DFT results

RPBE on rescaled rev-vdW-DF2 geometries gives Nb_Rh in the first atomic plane of stepped Rh(211) (remark: the same calculation in rev-vdW-DF2 missed its lab check on pure metals) a substitution energy of Nb for Rh relative to bulk Nb and bulk Rh of -1.22 eV and a segregation energy relative to the equivalent site 4.5 Å below the surface (negative if this site is favored) of 0.43 eV.
PBEsol on r²SCAN geometries gives Zr on Ru's site in amorphous Ru46W28N26 (mean over sites) (remark: not checked against measurements; a learned potential made the glass; the glass settled further at some sites; only 2 sites gave a value) a site-substitution energy against elemental bulk Zr and Ru of -1.53 eV.
RPBE on rescaled rev-vdW-DF2 geometries predicts that Sc substituting for one Pt atom at a depth of 4.6 Å in Pt(111) (remark: the same calculation in rev-vdW-DF2 missed its lab check on pure metals) has a substitution energy of Sc for Pt relative to bulk Sc and bulk Pt of -4.10 eV.
BEEF-vdW on rescaled rev-vdW-DF2 geometries gives the Si/Ti-terminated (0001) face of Ti5Si3 with one sulfur atom substituted at a top-layer silicon site (remark: the same calculation in rev-vdW-DF2 missed its lab check on pure metals) a substitutional formation energy E_f (μ_S from gaseous H2S minus H2, μ_Si from bulk solid Si) of -2.04 eV.